amorphous In-Ga-Zn oxide (In:Ga:Zn = 1:1:2), O atom (bonded to 1 In, 1 Ga and 2 Zn; 2.81 Å from the defect) at an O vacancy (charge 0; the missing O was bonded to 2 In, 1 Ga and 1 Zn; nearest metals Ga at 1.6 Å, In at 1.9 Å, Zn at 2.3 Å, In at 2.7 Å and Ga at 3.0 Å) by LAK on r2SCAN geometries (remark: such values missed their lab check; a learned potential made the glass; includes a lasting rearrangement of the glass) -> nuclear quadrupole coupling constant C_Q of ¹⁷O 2.06 MHz
S_O defect near the amorphous HfO2/1L MoS2 interface, 1.4 Å from interface 2 in a-HfO2, coordinated by 3 Hf by r2SCAN+rVV10 (remark: one site in one model; one charge is only metastable; the glass itself may hold the carrier; includes a wider rearrangement of the stack; not converged with the cell's size; an unsure charge correction; its depth differs with its charge; the same calculation in HSE06 missed its lab check) -> CTL (+6/+4) referenced to the VBM of single-layer MoS2 -0.21 eV, CTL (+5/+4) referenced to the VBM of single-layer MoS2 -0.56 eV
α-quartz SiO2, P–Sn defect pair (P_Si–Sn_Si), charge 0, spin 1/2, about C1 symmetry, nucleus: P with 4 O at 1.49 to 1.55 Å, part of the defect, 3.19 Å from the atom with the most spin by r2SCAN on HSE06 geometries (remark: the isotropic part lacks core polarization) -> A_iso(³¹P) 2.27 MHz, ³¹P anisotropic hyperfine coupling constant b (A∥ = a + 2b) 3.29 MHz
TS3 for H2O-mediated Si-O bond rupture in Si(OSiH3)(OH)2-OSiH3, a cluster representing SiO2, in aqueous solution, 2 further explicit waters, in pure water, associative path; at this point: Si-O breaks and 2 H transfers by ωB97M-V/SMD//B3LYP-D4 -> Wiberg bond index of the Si–O bond to the leaving group 0.49, intrinsic atomic orbital (IAO) charge on the Si center 1.86 e, IAO partial charge of the leaving oxygen atom -1.00 e
reaction Mo(CH2CHCH2)Cp(CO)2* → Mo(CH2CHCH)Cp(CO)2* + H* on Mo(110) precovered with 9.1 CO per nm², surface cell area 1.75 nm² by rev-vdW-DF2 (remark: this method missed its lab check on clean surfaces' barriers; any barrier to entering the layer is left out) -> ETS relative to the gas-phase reactant -2.49 eV
β-Ga2O3, Ca–vacancy defect pair (Ca_Ga–V_O), charge +3, spin 1, on the Ga site with 4 O at a mean 1.84 Å and the O site with 3 Ga at a mean 1.91 Å, about C1 symmetry, nucleus: Ga with 4 O at 1.81 to 1.91 Å, 1.91 Å from the atom with the most spin, mean of 2 alike by DD-PBE0 on HSE06 geometries -> ⁶⁹Ga nuclear quadrupole coupling eQV_zz/h 32.3 MHz, net spin within the atom's Voronoi cell -0.007 electrons
a-In-Ga-O (cation ratio In:Ga = 1:5), O atom (neighbours Ga at 1.88 Å (which has 4 O), Ga at 1.91 Å (4 O), In at 2.14 Å (5 O)), quenched structure 8, no defects, broadening of 1 eV, energy axis shifted so the ZnO peak matches experiment by r2SCAN with a full core hole (remark: not checked against measurements; a learned potential made the glass) -> oxygen K-edge photoabsorption cross section at peak 1 of 2 1.30 Mb, absolute height of the 2nd of 2 peaks in the oxygen K-edge absorption spectrum 0.90 Mb
substitutional B on the Si site near the Si(001) surface covered with HfO2, 0.0 Å into amorphous HfO2 from interface 1, the upper Si(001) face against HfO2 by HSE (remark: one site in one model; a metastable level; includes a wider rearrangement of the stack; this method missed its lab check) -> (+1/0) charge transition level above the Si VBM 0.95 eV
intermediate II of the aqueous-phase acid hydrolysis of Si–O in Si(OSiH3)2F–OSiH3 (SiO2 cluster) with H3O⁺, 3 further explicit waters, etchant at 1 mol/L, associative path; at this point: adduct by B3LYP-D4/C-PCM -> Si(central)–O(leaving) bond length 1.641 Å
an extra K atom in amorphous Sc2O3, charge +1, Fermi level at mid-gap, mean over cells' lowest sites by r²SCAN (remark: not checked against measurements; a learned potential made the glass) -> solution energy relative to bulk K -0.72 eV, solution energy relative to an isolated K atom -1.57 eV
SiH4* scission to SiH3* + H* on Si-terminated CoSi2 (111) precovered by 2.7 C5H5 (Cp) nm⁻², surface cell area 1.49 nm² by harmonic transition-state theory on rev-vdW-DF2 (remark: this method missed its lab check on clean surfaces' barriers; the barrier may be too high, as the path starts above the reactants' lowest state; the layer rearranges into a higher form than its reference, and a lower one may exist; the search may have missed a lower arrangement of the layer; the saddle is mainly another motion than the bond's breaking) -> log10 of the forward rate coefficient in s⁻¹ at 200 °C 3.9, log10 of the forward rate coefficient in s⁻¹ at 300 °C 5.2, log10 of the forward rate coefficient in s⁻¹ at 400 °C 6.1, log10 of the reverse reaction rate per site in s⁻¹ at unit coverages and 300 °C 1.5, common logarithm of the reaction probability per surface collision from the gas phase at 300 °C, layer blocking not included -6.6
atomic Ni adsorbed on Al/Ni-terminated NiAl(110) precovered with 4.3 Al(CH3) per nm², 0.94 nm² cell by rev-vdW-DF2 (remark: this method missed its lab check on clean surfaces) -> ΔE_form vs. Ni(s) -0.52 eV, change in adsorption energy relative to the clean surface (positive = weaker binding) -1.48 eV
adsorbate-free Co (0001) facet, S atom (in F2S; bonded to 2 F, and to 3 Co of the surface) of reacted SF4 (split into F2S (on Co) and 2 × F (on Co)), coverage = 1.19/nm2 by RPBE ΔSCF on r2SCAN+rVV10 geometries (remark: its lab check passed, but had no case like this; other products may be lower) -> S 2p3/2 core-level binding energy relative to EF (calibrated against one experimental peak) 164.58 eV
a free-standing (001) film of 6 cation layers cut from polar orthorhombic (Pca21) ZrO2, polar axis c, 1×2 cell, with 2 × (OH⁻ added on the positive face and H⁺ added on the negative face), doped with 2 Lu for Zr and 1 O vacancy per 53 Å² cell, dopants in the outermost cation layer at the polarization's negative face by one-shot HSE06 on r2SCAN+rVV10 orbitals and geometries (remark: not checked against measurements; sensitive to the arrangement of H; the k-mesh can miss a band edge; 4f levels left out) -> IP of the P+ surface 7.19 eV, ionization potential (IP) of the negative polar face 7.10 eV, electron affinity of the positive polar surface 2.23 eV, Eea (negatively polarised face) 2.14 eV, computed band gap (counting any surface states) 4.96 eV
near-interface oxygen interstitial in HfO2/SiO2/strained Si0.75Ge0.25(001) (lattice-matched in plane to Si), 6.6 Å into the Si0.75Ge0.25 from interface 4, the lower (001) face of Si0.75Ge0.25 against SiO2, bonded to 2 Si at charge 0 by HISS (remark: one site in one model; shallow levels aren't counted) -> stable charge state for EF from EV to EC in Si0.75Ge0.25 0.00 e
Zn-substituted BeO in the layered hexagonal phase, kept flat, with Zn at 50% cation-site occupancy, fully relaxed, single Be24Zn24O48 SQS by HSE06 on r2SCAN+rVV10 geometries (remark: this method missed its lab check) -> computed band gap (counting any defect levels) 4.15 eV
bare (111)-oriented Cu, band of the C-H stretch of CH bonded to two C and Ru (5 modes per cell) at the reacting site after the step RuCp2 → Ru(C5H5)* + C5H5*, cell area 0.9 nm² by GGA-PBEsol (remark: not checked against measurements; the product may have lower forms) -> IR intensity per cell with the field normal to the surface 1.6 km/mol
protonolysis channel of the gas-phase Al(CH3)2Cl + CH3CH(CH3)OH reaction leading to Al(CH3CH(CH3)O)(CH3)Cl + CH4 by ωB97X-D3(BJ) -> entropy of the singlet transition state relative to the separated reactants at 298 K and 1 bar -186.5 J/(mol K), ZPE(TS) − ΣZPE(isolated reactants) for the singlet path -3.6 kJ/mol
GeCl4 adsorbed at the bare (-111) face of monoclinic HfO2, molecular adsorbate, areal density 0.76 nm⁻² by r2SCAN+rVV10 (remark: at best metastable, as a reacted form is lower in r2SCAN+rVV10) -> shortest interfacial Cl-Hf bond, adsorbate Cl to substrate Hf 2.59 Å, shortest interfacial Ge-O bond, adsorbate Ge to substrate O 1.74 Å, largest-magnitude change in Ge-Cl bond length on adsorption (signed) 0.376 Å
m-ZrO2, native Zr interstitial, net spin moment: 1 μB for charge +3, 0 μB for charge +2 by r²SCAN (remark: such energies were too low in their lab check) -> photon energy of vertical emission on electron capture at charge +3, if radiative 0.66 eV, vertical optical transition energy for electron ionization at q = +2 2.04 eV
TiSi (#62), carbon atoms inserted at random interstitial positions, defect-to-lattice-site ratio 6.2:100 by GGA-PBEsol (remark: the interstitials may not be on their most stable site) -> atomic RMSD from ideal lattice sites 0.12 Å, largest eigenvalue of the strain tensor relative to the volume-matched perfect crystal, in any cell, accurate to within 2 points 2.7 %, average number of Si neighbors per interstitial atom 2, average number of Ti neighbors per interstitial atom 4
initially bare α-Al2O3(1-102), after replacing 4.1 O per nm² by S, 1.22 nm² surface cell by RPBE//r2SCAN+rVV10 -> change in vacuum level on surface modification, aligned to the potential in the slab interior 1.60 eV
wurtzite GaN (P63mc), Mn on Ga's site next to interstitial Be, charge +2, spin 2, about Cs symmetry, nucleus: Ga with 4 N at 1.94 to 1.98 Å, 3.22 Å from the atom with the most spin by HSE -> ⁶⁹Ga nuclear quadrupole coupling eQV_zz/h 8.26 MHz, quadrupolar asymmetry parameter ηQ 0.23, net spin within the atom's Voronoi cell 0.006 electrons, s-orbital spin population in the atom's PAW sphere 0.004 electrons, p-orbital spin population in the atom's PAW sphere 0.004 electrons, d-orbital spin population in the atom's PAW sphere -0.001 electrons
NbH2Cl3 + H2 → NbH3Cl2 + HCl (gas-phase protonolysis) by PBE0-D3(BJ)//ωB97X-D3(BJ) (remark: the same calculation in ωB97M-V missed its lab check on transition metals' reaction enthalpies) -> enthalpy change from reactants to products at 298 K 117.6 kJ/mol